Compound & Space group & System & Functional & Remark & Surface energy [J m⁻²] \\
\hline
BeGeP2 & I-42d & (111) surface & r²SCAN & may be polar & 1.3 \\
(01$\bar{1}$5)-oriented InGe$_6$Se$_8$ surface & R$\bar{3}$ & - & r²SCAN+rVV10 & - & 0.2 \\
(10$\bar{1}$)-oriented Pd$_2$ZnSi surface & P2$_1$ & - & r²SCAN & - & 1.3 \\
(111)-oriented Lu$_{12}$Zr$_{11}$PO$_{41}$N surface & P1 & - & r²SCAN & - & 0.9 \\
MnFe2Sn3 & Cmmm & (221) surface & r²SCAN & - & 1.1 \\
(001)-oriented Sr$_4$MnRh$_4$Cu surface & P2/m & - & r²SCAN & - & 0.3 \\
HgCd6Te7 & R3 & (10-10) surface & r²SCAN+rVV10 & - & 0.4 \\
(041)-oriented BaPtIn$_2$ surface & Cmcm & - & r²SCAN & - & 0.7 \\
(01$\bar{1}$2)-oriented TiPd$_3$Cu$_2$ surface & P$\bar{3}$m1 & - & r²SCAN & - & 1.7 \\
MoB$_2$ (molybdenum diboride) & P6$_3$/mmc & (11$\bar{2}$1) surface & r²SCAN & - & 3.0 \\
(130)-oriented HgBe$_2$Te$_3$ surface & Imm2 & - & r²SCAN+rVV10 & - & 0.5 \\
(311)-oriented Fe$_4$Ni$_5$Al$_{10}$ surface & P4/m & - & r²SCAN & - & 1.9 \\
(101)-oriented Li$_2$NbO$_3$ surface & Immm & - & r²SCAN & - & 1.0 \\
Ca6ZrO8 & Fm-3m & (210) surface & r²SCAN & - & 1.3 \\
La7Hf & Fm-3m & (100) surface & LDA & - & 0.9 \\
(110)-oriented LiBaMgAlSiN$_4$ surface & P4$_2$ & - & r²SCAN+rVV10 & - & 1.5 \\